Simulation summary

| compound | symmetry | method | reflectivity (450 nm) [%] | reflectivity (550 nm) [%] | reflectivity (633 nm) [%] | reflectivity (650 nm) [%] |
|---|---|---|---|---|---|---|
| CuAuTe2 | No. 12 | r²SCAN+rVV10 | 44 | 57 | 57 | 56 |
| Mg2In8Sn | No. 12 | r2SCAN | 85 | 84 | 85 | 85 |
| TbPtSn | No. 62 | r2SCAN | 40 | 43 | 48 | 48 |
| MoSi2-type Zr2Pd | - | r2SCAN | 60 | 61 | 63 | 64 |
| Zr6AgBi | No. 69 | r2SCAN | 53 | 51 | 55 | 54 |
| SrNiPt2Ga4 | R-3m | r2SCAN | 46 | 53 | 56 | 57 |
| ScMg2Ag | No. 216 | r2SCAN | 48 | 48 | 50 | 52 |
| YPd9In2 | No. 123 | r2SCAN | 57 | 60 | 56 | 56 |
| CaIr4Zn8 | No. 139 | r2SCAN | 36 | 43 | 53 | 55 |
| Ag2ZnGa8 | No. 12 | r2SCAN | 76 | 73 | 73 | 73 |
| ScMgAgGa | No. 216 | r2SCAN | 46 | 46 | 48 | 50 |
| Sr2Zn2GeSi | No. 187 | r2SCAN | 39 | 52 | 52 | 52 |